MgIn2O4 (space group Cmce) was studied in mBEEF, where its directionally averaged hole effective mass (harmonic mean) equals 0.771 m_e.
CrTeBr (space group R3m) was studied in rVV10, where its directionally averaged hole effective mass (harmonic mean) equals 0.660 m_e and its largest single-site spin moment (m_max) equals 3.114 μ_B.
Lu₂CCl₂ (space group P-3m1) (using the Sc₂CCl₂ cell parameters) was studied in PBEsol+U+SOC (remark: doubtful: the result may have an error that comes from the set-up or the analysis), where its directionally averaged hole effective mass (harmonic mean) equals 1.173 m_e.
C4Cl4S3 (space group P-1) (at 3 GPa) was studied in rVV10, where its directionally averaged hole effective mass (harmonic mean) equals 3.244 m_e.
Within HSE, AgBC4N4 (space group P-43m) (remark: doubtful) is found to have a directionally averaged hole effective mass (harmonic mean) of 5.070 m_e.
Within rVV10, Sr₂CdO₂I₂ (space group C2/m) (remark: doubtful) is found to have a directionally averaged hole effective mass (harmonic mean) of 1.150 m_e.
Within r²SCAN, Al7P6Sb (space group Cm) is found to have a directionally averaged hole effective mass (harmonic mean) of 0.359 m_e.
Within GGA-PBEsol, Cs₂BaClI₃ (space group Immm) (remark: doubtful) is found to have a directionally averaged hole effective mass (harmonic mean) of 2.054 m_e.
C₈H₄N₂S₂ (space group P2₁/c) was studied in rVV10, where its directionally averaged hole effective mass (harmonic mean) equals 2.508 m_e.
Within GGA-PBEsol, LuBiH₂O₂S₂ (space group Pm) (remark: doubtful) is found to have a directionally averaged hole effective mass (harmonic mean) of 0.315 m_e.
C4H4O2 (space group P21) (at 2 GPa) was studied in SOGGA11 (remark: doubtful), where its directionally averaged hole effective mass (harmonic mean) equals 3.253 m_e.
LiIrSi₂O₆ (space group R3) was studied in SOGGA (remark: doubtful), where its directionally averaged hole effective mass (harmonic mean) equals 3.701 m_e.
Within r²SCAN, digallium pentatelluride (Ga₂Te₅) (space group I4/m) (under uniaxial strain of +1% in the [100] direction) (remark: doubtful) is found to have a directionally averaged hole effective mass (harmonic mean) of 0.484 m_e.
Within OFR2, CaFeAs2O6 (space group R3) is found to have a directionally averaged hole effective mass (harmonic mean) of 2.353 m_e, a largest single-site spin moment (m_max) of 3.916 μ_B and a median optical transition energy of 2.446 eV.
titanium orthosilicate (TiSiO₄) (space group I4₁/a) (+4.5% [110] uniaxial strain, lateral dimensions fixed) was studied in revTPSS (remark: doubtful), where its directionally averaged hole effective mass (harmonic mean) equals 1.375 m_e.
Within r²SCAN, NbSeSH (space group R3m) (under uniaxial strain of -3% in the [11-20] direction) is found to have a directionally averaged hole effective mass (harmonic mean) of 0.703 m_e.
carbonyl sulphide (COS) (space group R3m) ((10-10) in-plane biaxial strain of +2%) was studied in rVV10 (remark: doubtful), where its directionally averaged hole effective mass (harmonic mean) equals 3.383 m_e.
AsTe2 (space group C2/m) was studied in vdW-DF, where its directionally averaged hole effective mass (harmonic mean) equals 0.237 m_e.
Within r2SCAN+SOC, CsHI2 (space group I4/mcm) (-1% uniaxial strain along [100]) is found to have a directionally averaged hole effective mass (harmonic mean) of 0.805 m_e, a strain energy of 0.139 meV/atom and a uniaxial stress (+ tensile, − compressive) of -0.104 GPa.
Within r²SCAN, Al₂Ti₂O₇ (space group C2/c) (under uniaxial strain of +2.25% in the [001] direction) (remark: doubtful) is found to have a directionally averaged hole effective mass (harmonic mean) of 2.663 m_e.
Within rev-vdW-DF2, GeClBr (space group C2/m) (at 4 GPa) is found to have a directionally averaged hole effective mass (harmonic mean) of 0.738 m_e.
Within rev-vdW-DF2, ordered In₀.₅Al₀.₅S₀.₂₅Te₀.₇₅ (space group P3m1) ((0001) in-plane biaxial strain of +1%) is found to have a directionally averaged hole effective mass (harmonic mean) of 0.149 m_e, a strain energy of 1.392 meV/atom and an average in-plane stress (σxx + σyy)/2 (tensile > 0) of 0.717 GPa.
C4H20Cl6Ir2O6 (space group P-1) was studied in r2SCAN+D3(BJ) (remark: doubtful), where its directionally averaged hole effective mass (harmonic mean) equals 8.026 m_e.
cyclooctasulfur oxide (S₈O) (space group Pca2₁) (at a pressure of 4 GPa) was studied in r2SCAN+D3(BJ) (remark: doubtful), where its directionally averaged hole effective mass (harmonic mean) equals 1.356 m_e.
ScLaAl₂O₆ (space group P-3m1) was studied in r²SCAN, where its directionally averaged hole effective mass (harmonic mean) equals 1.720 m_e.
Within GGA-PBEsol, SrGeBr₆ (space group R-3m) is found to have a directionally averaged hole effective mass (harmonic mean) of 2.127 m_e, a C11 of 7.05 GPa, a C12 of 3.31 GPa, a C13 of 8.58 GPa and a C33 of 50.14 GPa.
SnSi₄O₉ (space group C2) (at a pressure of 4.5 GPa) was studied in r²SCAN (remark: doubtful), where its directionally averaged hole effective mass (harmonic mean) equals 2.624 m_e.
Within r²SCAN, Mg₃Zn₃Se₅Te (space group P3m1) is found to have a directionally averaged hole effective mass (harmonic mean) of 0.342 m_e.
Within r²SCAN, Pb₃Ge₂O₇ (space group R-3c) is found to have a directionally averaged hole effective mass (harmonic mean) of 1.518 m_e.
Within r²SCAN, LiSb3O4Br2 (space group Amm2) (+2% biaxial strain in the (100) plane, other dimensions held) is found to have a directionally averaged hole effective mass (harmonic mean) of 1.037 m_e, a strain energy of 5.494 meV/atom and an average in-plane stress (σxx + σyy)/2 (tensile > 0) of 2.338 GPa.
Within TASK, CO2 (space group Pa-3) (at 6 GPa) is found to have a directionally averaged hole effective mass (harmonic mean) of 3.422 m_e.
LiSbSe2 (space group R-3m) (on the lattice of InSbSe2) was studied in GGA-PBEsol (remark: doubtful), where its directionally averaged hole effective mass (harmonic mean) equals 0.429 m_e.